When Bi2MgSnS5 in P3m1 is calculated with r2SCAN, the magnetic moment is 0.00 μB/atom.